Computed values

## bare Cu(111) versus AlN(0001), with NH2 on three in four of the top Al atoms and NH3 on the rest, initial uptake of HfCl4 after the inhibitor acetylacetone (enol) (100 Pa; a full layer wherever it stays), precursor at 10 Pa
transition-state theory on rev-vdW-DF2//r2SCAN+rVV10 (no better than guessing on published processes) results
remark: this method missed its lab check on sticking probabilities; first steps on ideal surfaces, not a film's selectivity; the limits are for a further step that takes 1 s or no time; this approach missed its lab check on selectivity; uptake on Cu(111) may be too high
lower bound on the uptake rate on Cu(111) relative to that on AlN at 150 °C, as log10: -8.0
lower bound on the uptake rate on Cu(111) relative to that on AlN at 250 °C, as log10: -8.6
lower bound on the uptake rate on Cu(111) relative to that on AlN at 350 °C, as log10: -8.9
upper limit of log10 of the uptake rate on Cu(111) over that on AlN at 150 °C: 0.8
upper limit of log10 of the uptake rate on Cu(111) over that on AlN at 250 °C: 1.6
upper limit of log10 of the uptake rate on Cu(111) over that on AlN at 350 °C: 2.1